compound & symmetry & case & theory & result \\
\hline
IrTiSi & P31m, no. 157 & $\mathrm{Mn_{Ti}}$, 1 out of 9 & DFT-HSE06 & density of states within about 0.4 eV of the Fermi energy 0.341 states/eV per atom; spin polarization near E$_{F}$ -4.43 %; total spin magnetic moment of the cell 2.843 μ_B; highest spin magnetic moment among all atomic sites 4.170 μ_B \\
CrNi7 & P4/mmm & neutral Ni vacancy (site 3 of 3), 32-atom cell & DFT-r2SCAN & density of states within about 0.4 eV of the Fermi energy 1.300 states/eV per atom; spin polarization near E$_{F}$ -20.10 %; highest spin magnetic moment among all atomic sites 2.777 μ_B \\